Simulation summary

the gas-phase reaction MoOI3 → MoI3 + O was studied in optB88-vdW//PBE0-D3(BJ) (remark: not checked against measurements), where its Δ_rH(298 K) equals 669.3 kJ/mol.